First-principles data

- HfIr2Si2 (No. 139): optB88-vdW E_f -0.76 eV/atom
- Ba3SrGa4Si4 (P-6m2): DFT (LDA) (remark: doubtful: it includes the strain energy of another functional's geometry) E_f -0.56 eV/atom
- Ti2PdAg (No. 123): MACE-MPA-0 (machine-learned potential) E_f -0.22 eV/atom
- La2O2Te (lanthanum oxytelluride) (No. 164): SevenNet-l3i5 (machine-learned potential) E_f -2.96 eV/atom
- TaRuIrCo (No. 47): DFT-PBEsol E_f -0.39 eV/atom
- Hf2CAs (R3m): PET-MAD-S 1.6 (machine-learned potential) E_f -1.13 eV/atom
- CsKAuP (Ama2): r2SCAN+D3(BJ) (remark: doubtful: it includes the strain energy of another functional's geometry) E_f -0.56 eV/atom
- Hg3WN4 (I-42m): DFT-r2SCAN E_f 0.48 eV/atom